First-principles data

Within GGA-PBEsol, a substitutional silicon impurity at the oxygen site (SiO) (site 1 of 5) in triclinic CaGe2O5 (1 of 20 replaced) is found to have a calculated largest Eg near the Fermi energy of 1.340 eV and a calculated E_LUMO − E_HOMO of 1.340 eV.
Within r2SCAN meta-GGA, a neutral O vacancy (site 3 of 4) in CuZn2P2O8 in P-1 (26-atom cell) (remark: doubtful) is found to have a total spin magnetic moment of the cell of 2 Bohr magnetons and a highest spin moment of any atom of 0.696 Bohr magnetons.
Within DFT-LDA, an isolated sheet of monoclinic PVS4 in C2/m, #12 (number of layers: 2) is found to have a net magnetization of 0.0 μB per atom.
Within mTASK, orthorhombic MgHgZnS3 in Imm2, #44 is found to have an average electron effective mass of 0.27 m0.
rhombohedral Ta3Nb3Pt2 in R32, #155 was studied in GGA-PBEsol, where its D(E) averaged from about 0.4 eV below to about 0.4 eV above EF equals 1.014 states/eV per atom.
Within r2SCAN+SOC, a (11-20) slab of rhombohedral MgSc2Au4In in R-3m, #166 (film thickness 9.4 Å) (remark: doubtful: it includes the strain energy of another functional's geometry) is found to have a surface formation energy of 1.1 J/m^2.
A substitutional cadmium impurity at the indium site (CdIn) in tetragonal SrHg2In2 in I4/mmm, #139 (1 of 10 replaced) was studied in PET-MAD-S 1.6 (machine-learned potential), where its ΔE_sub equals 0.1 eV.
rhombohedral Sr3Nb2O8 in R-3m, #166 was studied in DFT-LDA (remark: doubtful: it includes the strain energy of another functional's geometry), where its formation energy equals -3.3 eV per atom.
A substitutional lead impurity at the silicon site (PbSi) in tetragonal Mg2LaSi2 in P4/mmm, #123 (1 of 16 replaced) was studied in BEEF-vdW, where its D(E) averaged from about 0.4 eV below to about 0.4 eV above EF equals 0.369 states/eV per atom.
Within GGA-PBEsol, a substitutional gold impurity at the gallium site (AuGa) (2-fold site) in tetragonal FeGa3 in P42/mnm, #136 (doped with 8.33% gold) (remark: doubtful: the moment doesn't fit the electron count, so bands are partly filled on this k-mesh) is found to have a total spin magnetic moment of the cell of 1.791 Bohr magnetons and a highest spin moment of any atom of 0.945 Bohr magnetons.
Within GGA-PBEsol, a substitutional phosphorus impurity at the germanium site (PGe) (site 4 of 8) in trigonal Sn3Ge8Si in P3m1, #156 (1 of 24 replaced) (remark: doubtful) is found to have a ΔE_sub of 0.0 eV.
tetragonal Ba2In5Al2Ga in P-4m2, #115 was studied in r2SCAN meta-GGA, where its formation energy equals -0.4 eV per atom.
monoclinic Zr3Ru2Si4 in C2/m, #12 was studied in GGA-PBEsol (remark: without LO-TO splitting), where its highest-frequency Γ mode without LO–TO splitting equals 450 cm⁻¹.
Within HSE06 hybrid DFT, a (100) slab of tetragonal MgCd4Se5 in I-4, #82 (film thickness 19.1 Å) is found to have a mean NN distance of 2.573 angstrom, a geometric slab thickness excluding atomic radii of 18.84 angstrom and a shortest nearest-neighbor distance of 2.442 angstrom.
Within r2SCAN meta-GGA, a substitutional gallium impurity at the aluminum site (GaAl) in monoclinic LaNiAl in P21/c, #14 (1 of 8 replaced) is found to have a ΔE_sub of -0.3 eV.
Within HSE06 hybrid DFT, Cu substituting for Cd in CdSnGe2O7 in Imma (1 in 4) (remark: doubtful: the cell's symmetry or starting geometry may have kept it from a lower structure) is found to have a calculated largest Eg near the Fermi energy of 2.538 eV and a calculated E_LUMO − E_HOMO of 2.538 eV.